* Re_W-V_Se defect pair in a free-standing 2H-WSe2 monolayer: r2SCAN+rVV10 favored charge state with the Fermi energy at the gap centre 0.00 e
* Co on S's site in free-standing monolayer 2H-WS2: dielectric-dependent range-separated hybrid r2SCAN favored charge state with the Fermi energy at the gap centre 0.00 e, most positive stable charge state 1 e, most negative stable charge state -1 e
* Re_Mo point defect in suspended monolayer MoSi2N4: r2SCAN+rVV10 favored charge state with the Fermi energy at the gap centre 1 e
* substitutional Ta at the Mo site in a freestanding 2H-MoS2 monolayer under a tensile biaxial strain of 2%: rev-vdW-DF2 favored charge state with the Fermi energy at the gap centre -1 e
* H_N in free-standing monolayer h-BN: HSE06 hybrid DFT favored charge state with the Fermi energy at the gap centre 0.00 e, most positive stable charge state 1 e, most negative stable charge state -1 e
* an adatom of Cu on free-standing monolayer phosphorene: HSE06 hybrid DFT favored charge state with the Fermi energy at the gap centre 1 e, most positive stable charge state 1 e, most negative stable charge state -1 e
* Mo-site Te in free-standing 2H-MoTe2 single layer: rev-vdW-DF2 favored charge state with the Fermi energy at the gap centre 0.00 e
* an adatom of Se on free-standing monolayer 2H-MoSe2: rev-vdW-DF2 favored charge state with the Fermi energy at the gap centre 0.00 e
* interstitial Se inside the layer in free-standing monolayer InSe: rev-vdW-DF2 favored charge state with the Fermi energy at the gap centre 0.00 e
* vacancy of Cl in free-standing monolayer ZrNCl (β): dielectric-dependent range-separated hybrid r2SCAN favored charge state with the Fermi energy at the gap centre 1 e, most positive stable charge state 1 e, most negative stable charge state 0.00 e
* potassium adatom on free-standing single-layer 1T-HfS2: rev-vdW-DF2 favored charge state with the Fermi energy at the gap centre 1 e